Calculated properties

HfCl4 adsorbed on a full inhibitor layer of bis(dimethylamino)dimethylsilane (bound by SiMe2(NMe2)2 + H* → SiC4H12N* + C2H7N; 2.1 per nm²), less one molecule per cell, on amorphous SiO2 with 4.1 OH per nm² (1.45 nm² cell, gas at 10 Pa) was studied in transition-state theory on rev-vdW-DF2//r2SCAN+rVV10 (remark: not checked against measurements; one patch of a glass that a learned potential made; the reference layer relaxed to a lower form; the slab has a lower form; with estimated vibrations), where its log10 of the equilibrium site occupancy (fraction of sites) by the intact molecule at 250 °C, neglecting reactions equals -5.9.